DFT results

- CrRu3Si3Te (R3): DFT-r2SCAN modulus of rigidity 54 GPa, modulus of elasticity 138 GPa
- Ga14Li3 (R3m): DFT-r2SCAN modulus of rigidity 29 GPa, modulus of elasticity 73 GPa